gallium arsenide (GaAs) in F-43m, compressive loading in the [111] direction, uniaxial stress state | RPBE (remark: past the first instability in r2SCAN) | compressive load per unit instantaneous area at 20% axial shortening 19.2 GPa | compressive load per unit instantaneous area at 21% axial shortening 19.1 GPa
molybdenum (Mo) in Im-3m, compressive loading in the [110] direction, uniaxial stress state | DFT (r2SCAN) | compressive load per unit instantaneous area at 11% axial shortening 31.5 GPa | compressive load per unit instantaneous area at 12% axial shortening 32.0 GPa | compressive load per unit instantaneous area at 13% axial shortening 31.4 GPa | compressive load per unit instantaneous area at 14% axial shortening 28.3 GPa